Calculated properties

hybrid DFT (HSE06) run on ZrNiSi4 (R-3m) (remark: doubtful: it includes the strain energy of another functional's geometry) finished: heat of formation = -0.4 eV/atom